Simulation summary

r2SCAN with HSE06 band edges gives Sm on the K site in tetragonal MgK<sub>2</sub>H<sub>4</sub> in I4/mmm, No. 139 a number of unpaired electrons outside 4f shells in charge state +2 of 0.00, a number of unpaired electrons outside 4f shells in charge state +1 of 1 and a number of unpaired electrons outside 4f shells in charge state 0 of 2. r2SCAN+rVV10 with HSE06 band edges predicts that Br on Se's site in monoclinic InSe in C2/m (in the growth that favours it most) has a defect formation enthalpy with the Fermi energy at midgap of 0.29 eV.